Computed values

1. monoclinic HfO₂ (No. 14), La_Hf–Cuᵢ pair, in the q = 0 charge state: r²SCAN Bader atomic charge at a single Hf site (distance to defect centre: 3.1 Å) 2.57 e, mean Bader charge on 2 O atoms at 3.2 Å from the defect centre -1.33 e, mean Bader charge on 2 O atoms at 3.4 Å from the defect centre -1.32 e, Bader atomic charge at a single O site (distance to defect centre: 3.7 Å) -1.37 e, Bader atomic charge at a single O site (distance to defect centre: 3.8 Å) -1.34 e, Bader atomic charge at a single O site (distance to defect centre: 4.2 Å) -1.35 e